We ran r2SCAN on TaAl3 (I4/mmm, No. 139) (D022 structure, in biaxial tension in (001), equal strains in the plane, free along its normal) (remark: not checked against measurements) and found that its theoretical biaxial strength at the first true-stress peak is 23.3 GPa, its engineering strain at the ideal biaxial strength is 14 % and its ratio of theoretical strength to biaxial modulus (σth/M) is 0.066.
When BAs (F-43m, No. 216) (in biaxial tension in (111), equal strains in the plane, free along its normal) is calculated with r2SCAN (remark: not checked against measurements), the theoretical biaxial strength at the first true-stress peak is 27.8 GPa, the engineering strain at the ideal biaxial strength is 18 % and the ratio of theoretical strength to biaxial modulus (σth/M) is 0.074.